Computed values

The reaction O-[C6H15Si]* + HfCl4 → O-HfCl3* + [C6H15Si]Cl at a full inhibitor layer of butyl(dimethylamino)dimethylsilane (bound by SiMe2(nBu)(NMe2) + H* → SiC6H15* + C2H7N; 2.1 per nm²) on amorphous SiO2 with 4.1 OH per nm² (1.45 nm² cell, gas at 10 Pa) was studied in transition-state theory on r2SCAN+rVV10 (remark: not checked against measurements; one patch of a glass that a learned potential made; the slab has a lower form; with estimated vibrations), where its log10 of the prefactor of the reaction from the adsorbed state in s⁻¹ (250 °C) equals 13.1 and its log10 of the rate constant of the reaction from the adsorbed state in s⁻¹ (250 °C) equals -7.0.
the gas-phase reaction Si(iBu)(NMe2)3 → Si(NMe2)3 + iBu was studied in ωB97M-V//PBE0-D3(BJ), where its bond dissociation enthalpy at 298 K equals 382.7 kJ/mol, its Gibbs energy of reaction at 298 K and 1 bar equals 315 kJ/mol, its Gibbs energy of reaction at 500 K and 1 bar equals 268 kJ/mol and its Gibbs energy of reaction at 700 K and 1 bar equals 222 kJ/mol.
cyclo-[C(CH2CH3)(SiH3)CHCHCHCH] on Si-terminated CoSi2(111) was studied in detailed balance with unit sticking on optB88-vdW//rev-vdW-DF2 (remark: the same calculation in rev-vdW-DF2 missed its lab check on binding energies), where its log10 of the desorption rate constant in s⁻¹ (200 °C) equals 10.1, its log10 of the desorption rate constant in s⁻¹ (300 °C) equals 11.3 and its log10 of the desorption rate constant in s⁻¹ (400 °C) equals 12.0.
Within HSE06 hybrid DFT, a pair made of a tin substitutional on indium and a missing gallium atom in GaInO4Zn (space group P2/m, No. 10) (Ga and Zn ordered in rows, charge -1, spin 1/2, on the In site with 6 O at a mean 2.19 Å, about C1 symmetry, nucleus: Sn with 6 O at 2.01 to 2.14 Å, part of the defect, 4.86 Å from the atom with the most spin) is found to have a net spin on the atom (in its Voronoi cell) of 0.000 electrons.
Within RPBE//rev-vdW-DF2, the elementary step AlH2I* + * → AlH2* + I* on Al3Ti(110) with Al termination (remark: this method puts whole depositions too far uphill) is found to have a reaction energy (each species adsorbed separately) of 0.18 eV.
Within r2SCAN+rVV10, the etch step *Ga + *NH2 + HF(g) → *Ga-F + NH3(g) (HF turning NH2 into NH3; once the site has reacted with 2 HF) on bare GaN(10-10) slab (0.99 nm² slab model) is found to have a Ga-F distance at the transition state (a bond that the reaction forms) of 2.07 Å, a N-H distance at the transition state (a bond that the reaction forms) of 1.32 Å, a F-H distance at the transition state (a bond that the reaction breaks) of 1.20 Å, a N-Ga distance at the transition state (a bond that the reaction breaks, shorter of two) of 2.09 Å, a N-Ga distance at the transition state (a bond that the reaction breaks, longer of two) of 2.34 Å and a lower bound on the transition state's imaginary frequency of 864 cm-1.
Within r2SCAN meta-GGA, the N_O defect in a-In-Zn-O (In/Zn = 1/2) (charge state q = 0, N with one Zn neighbor at 1.93 Å and In neighbors at 2.08 and 2.10 Å) (remark: a learned potential made the glass) is found to have a Bader charge of that N of -1.13 e.
An O atom (neighbours Ga at 1.86 Å (which has 3 O), Zn at 1.89 Å (4 O), In at 2.12 Å (5 O); 2.38 Å from the defect) at an O vacancy holding one H (charge -1; as H on metal; the missing O was bonded to 2 In and 1 Ga; nearest metals In at 2.0 Å, In at 2.3 Å, Ga at 2.4 Å, Ga at 3.0 Å and Zn at 3.5 Å) in amorphous indium gallium zinc oxide with an atomic ratio of In:Ga:Zn = 3:1:2 was studied in r2SCAN ΔSCF (remark: not checked against measurements; a learned potential made the glass; metals trap two of the electrons, and in HSE06 such forms are almost never as stable as charge +1; without the cell's charged background, about 0.2 eV higher per unit of positive charge), where its core-level O 1s binding-energy shift (relative to its element's mean in the defect-free film) equals -0.40 eV.
Within r2SCAN meta-GGA, (111) cleavage through a layer of interstitial H in Ge (space group Fd-3m, No. 227) (Γ_H = 3.58 nm⁻² (1 per 2 primitive 2D cells), cell charge q = 0, cleaved between atomic planes spaced by 2.46 Å) is found to have a largest atomic magnetic moment (rigidly separated, far apart) of 0.26 μB.
Within r2SCAN+rVV10, La–Ti co-doped polar o-phase ZrO2 (Pca2_1) with La on 6.25% and Ti on 3.12% of cation sites, compensated by vacancies on 1.56% of O sites (zero pressure, single Zr29La2TiO63 SQS realization, lowest switching path found with all atoms free to move independently, 32 f.u.) is found to have a volume per cation site (at the transition state) of 34.52 Å³ and a calculated band gap (at the transition state) of 3.39 eV.
Within r2SCAN+rVV10, a single Mo adatom on Ru(0001) with Bi in a quarter of its top layer (remark: this method missed its lab check on metal adatoms; the adatom is metastable, as it's lower once it enters or rearranges the surface; the program warned about an electronic state; the slab's magnetism may be an artefact; the clean slab's structure differs between functionals; the added element's arrangement is assumed) is found to have an adsorption energy from the free atom (negative if bound) of -4.363 eV.
Within PBE0-D3(BJ)//ωB97X-D3(BJ), the gas-phase dissociative ionization e⁻ + Pt(MeCp)Me → PtMe⁺ + MeCp + 2 e⁻ (remark: not checked against measurements; a ground state's spin is unsure; lacks the spin-orbit correction) is found to have a thermochemical threshold energy at 0 K of 11.39 eV.
Within DFT (PBEsol), Mo-substituted orthorhombic Pca2_1 HfO2 (Mo on 12.5% of cation sites) compensated by vacancies on 6.25% of cation sites (zero stress, single Hf26Mo4O64 SQS, homogeneous polarization switching via the tetragonal phase) (remark: not checked against measurements; the tetragonal structure is distorted) is found to have a switching barrier of 82.7 meV per formula unit, an energy of the reversed state relative to the start, with the dopants left in place of 37.8 meV per formula unit and a spontaneous polarization (half the charge switched along c) of 41.3 μC/cm².
Within r2SCAN+rVV10, a Si atom (in C6H14NSi; bonded to N, and to 3 Rh of the surface) of reacted SiH3(NiPr2) (split into C6H14NSi (on Rh) and 3 × H (on Rh)) on uncovered (111) face of rhodium (adsorption density 1.01 nm⁻²) (remark: other products may be lower) is found to have a bond length Si-N of 1.68 Å, a shortest bond length Si-Rh (to the surface) of 2.26 Å, a longest bond length Si-Rh (to the surface) of 2.29 Å and a height above the adsorbate-free surface's top heavy atom of 1.7 Å.
Within harmonic transition-state theory on optB88-vdW//rev-vdW-DF2, SiClF3(ads) → SiF3(ads) + Cl(ads) on Si-terminated tetragonal MoSi2(112) (remark: the same calculation in rev-vdW-DF2 missed its lab check on barriers) is found to have a log10 of the forward rate constant in s⁻¹ (200 °C) of 6.1, a log10 of the forward rate constant in s⁻¹ (300 °C) of 7.1, a log10 of the forward rate constant in s⁻¹ (400 °C) of 7.9, a log10 of the backward rate constant in s⁻¹ (300 °C, per site at unit coverages) of -3.3 and a log10 of the reaction probability per collision from the gas (300 °C) of -5.7.
Within r2SCAN+rVV10, the reaction EtOH → OEt* + H* (by O-H scission; EtOH = ethanol) on bare W(110) (1.13 nm² cell) is found to have a Bader charge of the reacting O atom at the transition state of -1.17 e and a Bader charge of the reacting H atom at the transition state of 0.25 e.
[Al(C2O4)(OH)(H2O)3] (solvent: water) (octahedral, singlet, ligand bound by 2 carboxyl O; ligand, in any protonation state: oxalate) was studied in B3LYP-D4/C-PCM with no outer waters, where its highest harmonic wavenumber equals 3851 cm-1.
Within r2SCAN with semicore states, an O atom (bonded to 3 Ga at 1.85 to 2.00 Å) (the higher in coupling of 2 such) in amorphous Ga2O3 (defect-free, quenched sample 3) (remark: such values missed their lab check; a learned potential made the glass) is found to have a quadrupole coupling C_Q of ¹⁷O of 5.97 MHz.
the gas-phase dissociative electron attachment e⁻ + 4-CF3C6H4NH2 → C7H4F3⁻ (SMILES FC(F)(F)c1cc[c]cc1) + NH2 (parent molecule: 4-(trifluoromethyl)aniline) was studied in r2SCAN-D4//ωB97X-D3(BJ) (remark: not checked against measurements), where its thermochemical threshold energy at 0 K equals 2.92 eV.
Within r2SCAN on r2SCAN+rVV10 geometries, an Al atom (bonded to 3 Cl, and to Al of the surface) of intact adsorbed AlCl3 on uncovered (111) face of aluminum (adsorption density 0.91 nm⁻²) is found to have a Bader charge of Al (ground state) of 1.50 e, a Bader charge of Al (with the core hole, counting its charge) of 1.22 e and an adsorbate's gain of Bader electrons with the core hole (which overstates the charge transfer) of 0.96.
Within r2SCAN+rVV10, the reaction Hf* + 4 F* + 2 SiCl4(g) → Hf vacancy + HfF2Cl2(g) + 2 SiFCl3(g) at a top Hf atom (originally bonded to already come out onto the surface, 6.3 Å from its site, and has 6 F) on fluorinated monoclinic HfO2(-111) surface at a F coverage of 18.3 nm⁻² (reconstructed surface, 1.31 nm² cell) (remark: this method missed its lab check on which materials etch; the surface has many rebuilt forms, and lower ones may exist; the surface is metastable, as it has a lower form) is found to have an overall reaction energy per atom removed of 2.13 eV.
the antipolar Pbca phase of HfO2 with 12.5% Ti substitution on the cation sublattice (fully relaxed, single Hf28Ti4O64 SQS) was studied in DFT (PBEsol) (remark: not checked against measurements), where its energy relative to the polar Pca21 phase equals -12.6 meV per formula unit.
Within r2SCAN+rVV10, CF2 adsorbed on amorphous HfO2 with 6.7 F per nm² (0.84 intact molecules per nm²) (remark: not checked against measurements; one small patch, and a learned potential made the glass; the surface is metastable, as it has a lower form; at best metastable, as a reacted form is lower in r2SCAN+rVV10; a bond of the surface opens) is found to have an adsorption energy (negative if bound) of -1.46 eV.
β-Ga2O3 (space group C2/m) doped with 3.2×10²¹ cm⁻³ Nb (8.33% substitution on the Ga sublattice) (neutral dopants periodically arranged on C_s sites with 6-fold oxygen coordination, undoped lattice constants from r2SCAN, SOC omitted) was studied in HSE06 on r2SCAN geometries (remark: not checked against measurements), where its calculated mean energy of the second-lowest majority-spin impurity band in the gap (above the valence band edge) equals 4.30 eV, its calculated bottom of the second-lowest majority-spin impurity band in the gap (above the valence band edge) equals 4.18 eV, its calculated top of the second-lowest majority-spin impurity band in the gap (above the valence band edge) equals 4.36 eV, its filling of the second-lowest majority-spin impurity band in the gap equals 98 %, its share on Nb of the second-lowest majority-spin impurity band in the gap equals 80 % and its share on Nb's neighbors of the second-lowest majority-spin impurity band in the gap equals 11 %.